First-principles data

Crystal, Space group, System, Functional, Result
TaIr, "Pmma, No. 51", "Mo dopant on a Ta site (site 2 of 2), on 1 of 12 sublattice sites", rVV10, density of states within about 0.4 eV of the Fermi level 0.743 states/eV per atom
Ti2Si3, P63/mmc, "neutral Si vacancy (7-fold site), 40-atom cell", r²SCAN+rVV10, density of states within about 0.4 eV of the Fermi level 0.537 states/eV per atom
Ba7Al4Ge9, "Fmm2, No. 42", "Sn dopant on an Al site (4-fold site), on 1 of 8 sublattice sites", HSE12s, density of states within about 0.4 eV of the Fermi level 0.262 states/eV per atom
RuCo4Ni3, "Pmmm, No. 47", -, DFT (PBEsol), density of states within about 0.4 eV of the Fermi level 1.412 states/eV per atom; spin polarisation near the Fermi level -27.36 %; largest spin moment on one atom 1.662 μB
Mg5Au3, "I4/mcm, No. 140", -, r²SCAN+SOC, density of states within about 0.4 eV of the Fermi level 0.255 states/eV per atom
MoN, "P3m1, No. 156", "La dopant on a Mo site, on 1 of 18 sublattice sites", r²SCAN+SOC, density of states within about 0.4 eV of the Fermi level 0.478 states/eV per atom
TaMn2Ga, "P4/mmm, No. 123", -, DFT (PBEsol), density of states within about 0.4 eV of the Fermi level 0.705 states/eV per atom; spin polarisation near the Fermi level -59.24 %; largest spin moment on one atom 1.240 μB
LaAg2Si2, "I4/mmm, No. 139", "As dopant on a Si site, on 1 of 10 sublattice sites", DFT (r2SCAN), density of states within about 0.4 eV of the Fermi level 0.232 states/eV per atom
Zr3Ru4Ga, R-3m, "neutral Zr vacancy (14-fold site), 32-atom cell", DFT (r2SCAN), density of states within about 0.4 eV of the Fermi level 0.504 states/eV per atom
Ta4CN, "C2/m, No. 12", "neutral vacant C site, 36-atom supercell", hybrid DFT (HSE06), density of states within about 0.4 eV of the Fermi level 0.358 states/eV per atom
NiTeO2, "R-3m, No. 166", "C dopant on an O site, on 1 of 16 sublattice sites", DFT (PBEsol), density of states within about 0.4 eV of the Fermi level 0.469 states/eV per atom; spin polarisation near the Fermi level 4.54 %; net spin moment of the cell 2.327 μB; largest spin moment on one atom 1.341 μB
6R-TaSe2, "R3m, No. 160", "Te dopant on a Ta site (site 2 of 2), on 1 of 8 sublattice sites", DFT (LDA), density of states within about 0.4 eV of the Fermi level 0.484 states/eV per atom
Nb2Al, I4/mcm, "neutral Al vacancy, 24-atom cell", DFT (r2SCAN), density of states within about 0.4 eV of the Fermi level 0.767 states/eV per atom
Sr2RhZn, "R3m, No. 160", "neutral vacant Zn site, 28-atom supercell", MS-B86bl, density of states within about 0.4 eV of the Fermi level 0.583 states/eV per atom
TaWSe3Te, "Imm2, No. 44", -, r²SCAN+rVV10, density of states within about 0.4 eV of the Fermi level 0.427 states/eV per atom
RhAl5, "I4/mcm, No. 140", "neutral vacant Al site (9-fold site), 48-atom supercell", SCAN+rVV10, density of states within about 0.4 eV of the Fermi level 0.319 states/eV per atom
Zr2O, "Pnnm, No. 58", -, r²SCAN+rVV10, density of states within about 0.4 eV of the Fermi level 0.446 states/eV per atom
Hf6VSb2, "P31m, No. 157", "neutral Hf on the Sb site, 27-atom supercell", DFT (r2SCAN), density of states within about 0.4 eV of the Fermi level 0.813 states/eV per atom
AlB2, P6/mmm, "O substituting for B, 1 in 36", BEEF-vdW, density of states within about 0.4 eV of the Fermi level 0.117 states/eV per atom
CeOsSi3, "I4mm, No. 107", "neutral vacant Ce site, 25-atom supercell", SCAN, density of states within about 0.4 eV of the Fermi level 0.870 states/eV per atom
Sc3GeN, "Cmcm, No. 63", "Hf dopant on a Sc site (14-fold site), on 1 of 18 sublattice sites", r²SCAN+SOC, density of states within about 0.4 eV of the Fermi level 0.591 states/eV per atom
Cu3AsS4, I-42m, -, HISS, density of states within about 0.4 eV of the Fermi level 0.003 states/eV per atom
Y2PtNi3Si4, "P-4m2, No. 115", "neutral Pt on the Si site (site 1 of 3), 30-atom supercell", DFT (PBEsol), density of states within about 0.4 eV of the Fermi level 0.551 states/eV per atom
Ru2NiCuAl2, P4mm, "neutral Al vacancy (14-fold site), 24-atom cell", BEEF-vdW, density of states within about 0.4 eV of the Fermi level 1.008 states/eV per atom